Calculated properties

formula & case & method & remark & bond length Mo-H [Å] & shortest bond length Mo-Mo [Å] & longest bond length Mo-Mo [Å] & bond length Mo-Si (to the adsorbate) [Å] \\
\hline
clean Mo(110) & surface Mo atom (bonded to H and 10 Mo, and to Si of the adsorbate; 0.1 Å above the adsorbate-free surface's top heavy atom; one of 3 alike) beside the adsorbed product of the step SiH3* → SiH2* + H* (earlier: SiH4 dissociates at its bond to H), surface coverage 0.89 nm⁻² & r²SCAN+rVV10 & the product may have lower forms & 1.98 & 2.71 & 3.22 & 2.47 \\